Simulation summary

| formula | symmetry | case | functional | result |
|---|---|---|---|---|
| Sc3Pd2Ni | P4/mmm | Co substituting for Pd, 1 in 8 | TM | density of states N(E) averaged over approximately EF ± 0.4 eV 0.692 states/eV per atom |
| In6AsP5 | P31m | - | GFN1-xTB (tight binding) | longitudinal wave speed cL in a polycrystal 4.496 km s⁻¹; transverse elastic wave velocity in the polycrystal 2.202 km s⁻¹; Debye temperature from elastic wave velocities 245.9 K |